Compound; Symmetry; Theory; Mean interband ε2 from 800 to 2500 nm
PrRuGe; P4/nmm, no. 129; r2SCAN; 22
Pd6Zn2As; P4_2/mnm, no. 136; r2SCAN; 37
GdMnSi; P4/nmm, no. 129; r2SCAN; 23
CoPt6Zn; P4/mmm, no. 123; r2SCAN; 49
Ba2SrIn2Bi4; C2/m; r²SCAN+rVV10; 9.2
TmAlGe; Cmcm; r2SCAN; 24
Sc2Ir5GaB2; P4/mbm, no. 127; r2SCAN; 19
ScNbSi; I4/mmm; r2SCAN; 36
Pd2Au3In2; C2/m, no. 12; r2SCAN; 24
AgCo3Pd2Se8; R3m, no. 160; r2SCAN; 22
LaYZn2Ge2; P6_3/mmc, no. 194; r2SCAN; 16
Sc3Mg3Pd2; P-62m; r2SCAN; 51
PrPd2As2; I4/mmm, no. 139; r2SCAN; 28
Sr2Pd6As; C2/m, no. 12; r2SCAN; 30
Ti4C3N; R-3m; r2SCAN; 19
TaNiSi; P2_1/m, no. 11; r2SCAN; 33
Ta3ReRu; P4/mmm, no. 123; r2SCAN; 40
Sc3Zr2S8; C2/m, no. 12; r2SCAN; 3.3
SrAu5; P6/mmm, no. 191; r2SCAN; 13
CuAgAuZn2; Cmcm, no. 63; r2SCAN; 36
MnRh2IrO8; Cmmm, no. 65; r²SCAN+U; 15
NdRuSi; P4/nmm, no. 129; r2SCAN; 22
Sr3Y3MgS8; R-3m; r²SCAN+rVV10; 0.14
EuNiAl4Si2; P4/mmm, no. 123; r2SCAN; 26